Simulation summary

At the r2SCAN meta-GGA level, CsH2F3 (P212121, orthorhombic) shows a C11 of 28.1 GPa, a C12 of 12.9 GPa, a C13 of 13.8 GPa, a C22 of 15.0 GPa, a C23 of 4.4 GPa and a C33 of 11.4 GPa.

According to PBEsol+U, V3O4F2 (Pmn21, orthorhombic) has a largest squared electromechanical coupling factor for thickness-shear vibration of 0.4 %, a largest thin-film piezoelectric coefficient e_31,f of 0.35 C m⁻² and a largest piezoelectric energy harvesting (PEH) figure of merit of 0.5 GPa.

At the r2SCAN meta-GGA level, Zr4CO (Pnc2, orthorhombic) shows a median phonon energy weighted by contribution to the resistivity at 77 K of 17 meV.

According to r2SCAN meta-GGA, barium tetrafluoroborate (R-3m, rhombohedral) has an electron Fröhlich coupling constant of 5.78 and an averaged LO-phonon energy E_LO of 35 meV.